DFT results

We ran r²SCAN on Pd2MnIn (Fm-3m) and found that its crystallographic density D_x is 9.80 g/cm3, its energy above the lowest-energy combination of other phases is -4 meV per atom, its cohesive energy E_c is 4.02 eV per atom and its density of states at the Fermi energy is 0.41 per eV per atom.
When LiAlSiS4 (P222) is calculated with r2SCANh, the atomic volume is 20.5 A^3/atom.
We ran phonons alone in PBEsol, at 300 K on Hg2Pt (P4/mmm) and found that its electron mean free path λ (300 K) is 18.0 nm.
When K2O6PSb (Pnma) is calculated with r2SCAN+rVV10, the net magnetization is 0.00 μ_B/atom.
When Ba2O8Ti3 (P4bm) is calculated with r²SCAN, the ΔH_f is -3.31 eV per atom.
We ran r²SCAN on CClY2 (R-3m) and found that its r2SCAN electron-phonon resistivity at 300 K in the lowest-resistivity direction is 26.30 μΩ cm, its r2SCAN electrical resistivity anisotropy ratio (max/min) is 3.92, its phonon-limited resistivity at 77 K from the Ziman formula (r2SCAN) is 3.77 μΩ cm, its temperature coefficient of the phonon-limited resistivity at 300 K in r2SCAN is 0.41 % per K, its electron transport lifetime τ_tr at 300 K (Drude model, r2SCAN) is 9.7 fs and its Drude plasma frequency calculated with r2SCAN is 3.81 eV.
We ran r²SCAN on InNiPtSb (P3m1) and found that its atomic volume is 18.7 A^3/atom.
We ran r2SCAN+rVV10 on CsO12Te4Tl7 (Pc) and found that its crystallographic density D_x is 7.71 g/cm3, its energy above the lowest-energy combination of other phases is 3 meV per atom and its cohesive energy E_c is 3.66 eV per atom.
We ran PBEsol on Ti2Au (I4/mmm) and found that its crystallographic density D_x is 9.77 g/cm3 and its density of states at the Fermi energy is 0.41 per eV per atom.
We ran r2SCAN+rVV10 on AgBiKNa (P21/c) and found that its net magnetization is 0.00 μ_B/atom.
When Hg3STe2 (Imm2) is calculated with r2SCAN+rVV10, the ΔH_f is -0.16 eV per atom.
When strontium subnitride (R-3m) is calculated with rev-vdW-DF2, the crystallographic density D_x is 3.63 g/cm3, the energy above the lowest-energy combination of other phases is -88 meV per atom and the density of states at the Fermi energy is 0.34 per eV per atom. As measured, it has a density of 3.547 g/cm³ (X-ray).
We ran r2SCAN+rVV10 on Sb4Te3 (R-3m) and found that its hyperbolic window width ΔE is 0.00 eV, its C*_ab is 3, its lightness index L* is 88, its a* is 1, its b* (yellowness/blueness) is -2 and its fraction of incident solar radiation absorbed by a flat surface is 32 %.
When Te2Tl (P-3m1) (wavelength: 532, thickness: 10) is calculated with PBEsol, the smallest eigenvalue of the plasma frequency tensor is 7.46 eV, the R at 532 nm is 91 %, the negative of the ratio of the real to the imaginary part of the permittivity at 532 nm is 4.85, the lightness index L* is 96, the a* is -2 and the b* (yellowness/blueness) is 5.
When Ba3Al4Ge4 (Immm) is calculated with r²SCAN, the hyperbolic window width ΔE is 0.00 eV, the C*_ab is 5, the lightness index L* is 78, the a* is 2, the b* (yellowness/blueness) is -4 and the smallest eigenvalue of the plasma frequency tensor is 2.90 eV.
When CsScTe3 (P21/c) (temperature: 300) is calculated with Boltzmann equation in PET-MAD, on a structure that the potential relaxed and DFT didn't, the ratio of coherences' conductivity κ_C to total lattice thermal conductivity at 300 K (Boltzmann equation, machine-learned force field) is 16 %, the MLIP-BTE ratio of four-phonon to total scattering for heat-conducting modes at T = 300 K is 12 % and the phonon mean free path at 50% cumulative lattice thermal conductivity at 300 K (BTE, machine-learning potential) is 9.5 nm.
We ran r2SCAN+U on Co3MnO4 (I4/mmm) and found that its crystallographic density D_x is 6.15 g/cm3 and its energy above the lowest-energy combination of other phases is 16 meV per atom.
When CaN2Ti (P4/nmm) is calculated with HSE06, the ΔH_f is -1.50 eV per atom.
When yttrium metaborate (C2) is calculated with r2SCAN, of the electrons alone, at long wavelengths, the refractive index (RI) is 1.638 and the linear birefringence is 0.126.
When Mo2Se (P4/nmm) is calculated with r2SCAN+rVV10, the transport spin polarisation P_t (negative for minority spin) is 0.0 %, the rms electron velocity at the Fermi level is 4.61 10⁵ m/s, the ħω_p (minimum over directions) is 1.57 eV, the resistivity–MFP product is 11.9 10⁻¹⁶ Ω m², the product of bulk resistivity and mean free path along the most favourable axis is 8.5 10⁻¹⁶ Ω m² and the highest ρλ among the transport axes is 63.9 10⁻¹⁶ Ω m².
We ran HSE06 with spin-orbit coupling on Bi2STe2 (R3m) and found that its difference between the minimum direct gap and the fundamental gap (HSE06+SOC) is 0.02 eV and its valley splitting at the valence band maximum (HSE06) is 0.000 meV.
When TaSeS (P3m1) is calculated with vdW-DF-cx, the crystallographic density D_x is 8.10 g/cm3 and the density of states at the Fermi energy is 0.51 per eV per atom.
We ran PBEsol, harmonic on zirconium nitride (Pm-3m) and found that its lowest zone-centre optic phonon wavenumber calculated with PBEsol (negative when imaginary) is 276 1/cm, its highest Γ-point phonon frequency without LO-TO splitting (PBEsol) is 276 1/cm, its PBEsol frequency of the softest cell-doubling mode (negative values denote imaginary modes) is -82 1/cm, its PBEsol minimum phonon frequency ω_min (negative if imaginary, otherwise set to 0) is -82 1/cm and its upper edge of the PBEsol phonon spectrum is 543 1/cm.
When Ac2BaS3Te3 (Pmmn) is calculated with r2SCAN+rVV10, the smallest eigenvalue of the plasma frequency tensor is 0.11 eV, the fraction of incident solar radiation absorbed by a flat surface is 42 %, the negative of the ratio of the real to the imaginary part of the permittivity at 1064 nm is 6.36, the R at 1064 nm is 70 %, the daylight transmittance at a film thickness of 10 nm is 89 % and the ΔR between polarizations at 1064 nm is 74 points.